r²SCAN (VASP) run on O_ads on Pt(111) covered with one monolayer of Co (strain = -2.5%) finished: adsorption energy E_ads of O at 1/4 monolayer = -4.02 eV, energy of adsorption of additional oxygen from 1/4 up to 1/2 monolayer coverage = -2.96 eV, work-function change Δφ at 1/4 monolayer = 0.14 eV, surface-normal vibrational wavenumber of O at 1/4 ML = 274 cm-1
PET-MAD (a learned potential) run on O_ads on Ru(0001) covered with one monolayer of Rh (strain = +4%) finished: adsorption energy E_ads of O at 1/4 monolayer = -3.03 eV, energy of adsorption of additional oxygen from 1/4 up to 1/2 monolayer coverage = -2.52 eV, E_ads(O) from 1/2 to 1 ML = -1.84 eV, surface-normal vibrational wavenumber of O at 1/4 ML = 443 cm-1
PET-MAD (a learned potential) run on O_ads on Tc(0001) covered with one monolayer of Mo (strain = +3%) finished: adsorption energy E_ads of O at 1/4 monolayer = -5.61 eV, energy of adsorption of additional oxygen from 1/4 up to 1/2 monolayer coverage = -5.18 eV, E_ads(O) from 1/2 to 1 ML = -4.76 eV, surface-normal vibrational wavenumber of O at 1/4 ML = 528 cm-1
r²SCAN (VASP, four layers) run on O/Pt/Ag/Pt(111) at +3.5% strain finished: adsorption energy E_ads of O at 1/4 monolayer = -1.70 eV, work-function change Δφ at 1/4 monolayer = -0.22 eV, surface-normal vibrational wavenumber of O at 1/4 ML = 417 cm-1
HSE06 (our DFT code, free layers: 2, k points: 12, layers: 4) run on oxygen on Cu(111) at +3% strain finished: adsorption energy E_ads of O at 1/4 monolayer = -1.28 eV, energy of adsorption of additional oxygen from 1/4 up to 1/2 monolayer coverage = 0.0132 eV, E_ads(O) from 1/2 to 1 ML = 1.52 eV, work-function change Δφ at 1/4 monolayer = 1.22 eV
PET-MAD (a learned potential) run on oxygen on Os(0001) at +2% strain finished: adsorption energy E_ads of O at 1/4 monolayer = -3.68 eV, energy of adsorption of additional oxygen from 1/4 up to 1/2 monolayer coverage = -3.22 eV, E_ads(O) from 1/2 to 1 ML = -2.62 eV, surface-normal vibrational wavenumber of O at 1/4 ML = 502 cm-1
BEEF-vdW (Quantum ESPRESSO) run on O adsorbed on monolayer Re on W/Ta(110) under -4.8% strain finished: adsorption energy E_ads of O at 1/4 monolayer = -3.31 eV, energy of adsorption of additional oxygen from 1/4 up to 1/2 monolayer coverage = -3.13 eV, E_ads(O) from 1/2 to 1 ML = -2.64 eV, work-function change Δφ at 1/4 monolayer = 0.32 eV, surface-normal vibrational wavenumber of O at 1/4 ML = 490 cm-1
PET-MAD (a learned potential) run on O/V/Mo/V(110) at +2% strain finished: adsorption energy E_ads of O at 1/4 monolayer = -6.26 eV, energy of adsorption of additional oxygen from 1/4 up to 1/2 monolayer coverage = -5.88 eV, E_ads(O) from 1/2 to 1 ML = -4.93 eV, surface-normal vibrational wavenumber of O at 1/4 ML = 514 cm-1
BEEF-vdW (VASP, free layers: 2, k points: 12, layers: 4) run on atomic oxygen on an Ir monolayer on Pt/Ir(111) finished: adsorption energy E_ads of O at 1/4 monolayer = -1.81 eV, energy of adsorption of additional oxygen from 1/4 up to 1/2 monolayer coverage = -1.37 eV, E_ads(O) from 1/2 to 1 ML = -0.304 eV, work-function change Δφ at 1/4 monolayer = 0.21 eV, surface-normal vibrational wavenumber of O at 1/4 ML = 493 cm-1
BEEF-vdW (VASP) run on O/Ag(111) (ε = -4%) finished: adsorption energy E_ads of O at 1/4 monolayer = -0.0474 eV, energy of adsorption of additional oxygen from 1/4 up to 1/2 monolayer coverage = 0.87 eV, E_ads(O) from 1/2 to 1 ML = 1.72 eV, work-function change Δφ at 1/4 monolayer = 1.39 eV, surface-normal vibrational wavenumber of O at 1/4 ML = 383 cm-1
the mean of r²SCAN and BEEF-vdW run on atomic oxygen on the W(110) surface finished: adsorption energy E_ads of O at 1/4 monolayer = -4.15 eV, energy of adsorption of additional oxygen from 1/4 up to 1/2 monolayer coverage = -4.08 eV, E_ads(O) from 1/2 to 1 ML = -3.57 eV, work-function change Δφ at 1/4 monolayer = -0.03 eV, surface-normal vibrational wavenumber of O at 1/4 ML = 506 cm-1, ΔE_swap of the top two layers with O adsorbed = 0.00 eV atom⁻¹
r²SCAN (VASP) run on oxygen on a monolayer of Mg on Pd on Pt(111) at +8.2% strain finished: adsorption energy E_ads of O at 1/4 monolayer = -4.04 eV, energy of adsorption of additional oxygen from 1/4 up to 1/2 monolayer coverage = -3.87 eV, E_ads(O) from 1/2 to 1 ML = -2.98 eV, surface-normal vibrational wavenumber of O at 1/4 ML = 353 cm-1
the mean of r²SCAN and BEEF-vdW run on oxygen on Ru_ML/Re(0001) finished: adsorption energy E_ads of O at 1/4 monolayer = -2.96 eV, energy of adsorption of additional oxygen from 1/4 up to 1/2 monolayer coverage = -2.24 eV, E_ads(O) from 1/2 to 1 ML = -1.77 eV, work-function change Δφ at 1/4 monolayer = 0.54 eV, surface-normal vibrational wavenumber of O at 1/4 ML = 478 cm-1, ΔE_swap of the top two layers with O adsorbed = -0.10 eV atom⁻¹
PET-MAD (a learned potential) run on O_ads on W(110) covered with one monolayer of Re (strain = -4.9%) finished: adsorption energy E_ads of O at 1/4 monolayer = -3.81 eV, energy of adsorption of additional oxygen from 1/4 up to 1/2 monolayer coverage = -3.91 eV, E_ads(O) from 1/2 to 1 ML = -3.33 eV, surface-normal vibrational wavenumber of O at 1/4 ML = 531 cm-1
r²SCAN (VASP) run on O/Ir(111) (ε = +0.8%) finished: adsorption energy E_ads of O at 1/4 monolayer = -1.62 eV, energy of adsorption of additional oxygen from 1/4 up to 1/2 monolayer coverage = -1.43 eV, E_ads(O) from 1/2 to 1 ML = -0.542 eV, work-function change Δφ at 1/4 monolayer = 0.45 eV, surface-normal vibrational wavenumber of O at 1/4 ML = 473 cm-1
PET-MAD (a learned potential) run on O/Pd(111) (ε = +0.6%) finished: adsorption energy E_ads of O at 1/4 monolayer = -2.28 eV, energy of adsorption of additional oxygen from 1/4 up to 1/2 monolayer coverage = -1.63 eV, E_ads(O) from 1/2 to 1 ML = -0.249 eV, surface-normal vibrational wavenumber of O at 1/4 ML = 460 cm-1
BEEF-vdW (Quantum ESPRESSO) run on oxygen on Cr(110) at +3% strain finished: adsorption energy E_ads of O at 1/4 monolayer = -4.33 eV, energy of adsorption of additional oxygen from 1/4 up to 1/2 monolayer coverage = -3.81 eV, work-function change Δφ at 1/4 monolayer = 0.24 eV, surface-normal vibrational wavenumber of O at 1/4 ML = 484 cm-1
the mean of r²SCAN and BEEF-vdW run on atomic oxygen on the Al(111) surface finished: adsorption energy E_ads of O at 1/4 monolayer = -4.46 eV, energy of adsorption of additional oxygen from 1/4 up to 1/2 monolayer coverage = -4.79 eV, E_ads(O) from 1/2 to 1 ML = -5.11 eV, work-function change Δφ at 1/4 monolayer = -0.07 eV, surface-normal vibrational wavenumber of O at 1/4 ML = 373 cm-1, ΔE_swap of the top two layers with O adsorbed = 0.00 eV atom⁻¹
BEEF-vdW (Quantum ESPRESSO) run on O_ads on Ag(111) covered with one monolayer of Os (strain = -4.8%) finished: adsorption energy E_ads of O at 1/4 monolayer = -3.46 eV, energy of adsorption of additional oxygen from 1/4 up to 1/2 monolayer coverage = -3.05 eV, E_ads(O) from 1/2 to 1 ML = -2.01 eV, work-function change Δφ at 1/4 monolayer = -0.10 eV, surface-normal vibrational wavenumber of O at 1/4 ML = 359 cm-1
r²SCAN (VASP, free layers: 2, k points: 12, layers: 4) run on O_ads on Ag(111) covered with one monolayer of Al (strain = -4.5%) finished: adsorption energy E_ads of O at 1/4 monolayer = -4.44 eV, energy of adsorption of additional oxygen from 1/4 up to 1/2 monolayer coverage = -4.70 eV, work-function change Δφ at 1/4 monolayer = -0.22 eV, surface-normal vibrational wavenumber of O at 1/4 ML = 391 cm-1
the mean of r²SCAN and BEEF-vdW run on O adsorbed on monolayer Ni on Cu/Co(0001) under +3.6% strain finished: adsorption energy E_ads of O at 1/4 monolayer = -2.78 eV, energy of adsorption of additional oxygen from 1/4 up to 1/2 monolayer coverage = -1.85 eV, E_ads(O) from 1/2 to 1 ML = -0.342 eV, surface-normal vibrational wavenumber of O at 1/4 ML = 465 cm-1, ΔE_swap of the top two layers with O adsorbed = 0.26 eV atom⁻¹
the mean of r²SCAN and BEEF-vdW run on oxygen on Mo(110) at +2.1% strain finished: adsorption energy E_ads of O at 1/4 monolayer = -4.31 eV, energy of adsorption of additional oxygen from 1/4 up to 1/2 monolayer coverage = -4.02 eV, E_ads(O) from 1/2 to 1 ML = -3.50 eV, surface-normal vibrational wavenumber of O at 1/4 ML = 467 cm-1, ΔE_swap of the top two layers with O adsorbed = 0.00 eV atom⁻¹
PET-MAD (a learned potential) run on O adsorbed on monolayer Cu on Rh/Ru(0001) finished: adsorption energy E_ads of O at 1/4 monolayer = -2.95 eV, energy of adsorption of additional oxygen from 1/4 up to 1/2 monolayer coverage = -1.97 eV, E_ads(O) from 1/2 to 1 ML = -0.406 eV, surface-normal vibrational wavenumber of O at 1/4 ML = 384 cm-1
BEEF-vdW (Quantum ESPRESSO) run on oxygen on a monolayer of Nb on Mo(110) finished: adsorption energy E_ads of O at 1/4 monolayer = -4.70 eV, energy of adsorption of additional oxygen from 1/4 up to 1/2 monolayer coverage = -4.22 eV, E_ads(O) from 1/2 to 1 ML = -3.54 eV, work-function change Δφ at 1/4 monolayer = 0.11 eV, surface-normal vibrational wavenumber of O at 1/4 ML = 497 cm-1
PET-MAD (a learned potential) run on oxygen on a monolayer of Mo on Ir(111) finished: adsorption energy E_ads of O at 1/4 monolayer = -5.30 eV, energy of adsorption of additional oxygen from 1/4 up to 1/2 monolayer coverage = -5.09 eV, E_ads(O) from 1/2 to 1 ML = -4.65 eV, surface-normal vibrational wavenumber of O at 1/4 ML = 531 cm-1
PET-MAD (a learned potential) run on O/Ni(111) (ε = +1.5%) finished: adsorption energy E_ads of O at 1/4 monolayer = -3.66 eV, energy of adsorption of additional oxygen from 1/4 up to 1/2 monolayer coverage = -2.76 eV, E_ads(O) from 1/2 to 1 ML = -1.07 eV, surface-normal vibrational wavenumber of O at 1/4 ML = 526 cm-1
PET-MAD (a learned potential) run on oxygen on W_ML/Au(111) finished: adsorption energy E_ads of O at 1/4 monolayer = -5.70 eV, energy of adsorption of additional oxygen from 1/4 up to 1/2 monolayer coverage = -5.80 eV, E_ads(O) from 1/2 to 1 ML = -4.84 eV, surface-normal vibrational wavenumber of O at 1/4 ML = 448 cm-1
the mean of r²SCAN and BEEF-vdW run on O/Fe(110) (ε = +9%) finished: adsorption energy E_ads of O at 1/4 monolayer = -3.58 eV, surface-normal vibrational wavenumber of O at 1/4 ML = 444 cm-1, ΔE_swap of the top two layers with O adsorbed = 0.00 eV atom⁻¹
the mean of r²SCAN and BEEF-vdW run on oxygen on Fe_ML/Ni(111) finished: adsorption energy E_ads of O at 1/4 monolayer = -3.15 eV, energy of adsorption of additional oxygen from 1/4 up to 1/2 monolayer coverage = -2.03 eV, E_ads(O) from 1/2 to 1 ML = -1.20 eV, work-function change Δφ at 1/4 monolayer = 0.54 eV, surface-normal vibrational wavenumber of O at 1/4 ML = 532 cm-1, ΔE_swap of the top two layers with O adsorbed = 0.25 eV atom⁻¹
BEEF-vdW (Quantum ESPRESSO) run on oxygen on Ru_ML/Ir(111) finished: adsorption energy E_ads of O at 1/4 monolayer = -2.72 eV, energy of adsorption of additional oxygen from 1/4 up to 1/2 monolayer coverage = -2.15 eV, work-function change Δφ at 1/4 monolayer = 0.24 eV, surface-normal vibrational wavenumber of O at 1/4 ML = 467 cm-1
PET-MAD (a learned potential) run on oxygen on a monolayer of Pd on Mo on V(110) at +2% strain finished: adsorption energy E_ads of O at 1/4 monolayer = -1.63 eV, energy of adsorption of additional oxygen from 1/4 up to 1/2 monolayer coverage = -0.723 eV, E_ads(O) from 1/2 to 1 ML = 0.329 eV, surface-normal vibrational wavenumber of O at 1/4 ML = 464 cm-1
PET-MAD (a learned potential) run on O/Nb(110) (ε = -4%) finished: adsorption energy E_ads of O at 1/4 monolayer = -5.72 eV, energy of adsorption of additional oxygen from 1/4 up to 1/2 monolayer coverage = -5.29 eV, E_ads(O) from 1/2 to 1 ML = -4.75 eV, surface-normal vibrational wavenumber of O at 1/4 ML = 492 cm-1